PBEsol run on Rh/Pd(111) (single adatom, B step, triangular microfacet) (remark: the adatom is metastable, as it's lower once it enters or rearranges the surface) finished: total-energy difference, adatom at the base of the step minus adatom on the terrace = -1.091 eV
r²SCAN+rVV10 run on Pt/Au(111) (single adatom, B step, triangular microfacet) (remark: the adatom is metastable, as it's lower once it enters or rearranges the surface) finished: total-energy difference, adatom at the base of the step minus adatom on the terrace = -1.090 eV